| Formula | Method | Specific resistance [fΩ m²] |
|---|---|---|
| Σ11(113) copper grain boundary with the atom at its largest-volume site removed | r²SCAN (our DFT code, on a learned potential's structure) | 0.062 |
| Cu Σ9(221) GB with interstitial O at site 1 | LDA (CP2K, on a learned potential's structure, grid ry: 600, mesh ang: 28, transmission mesh ang: 130) | 0.796 |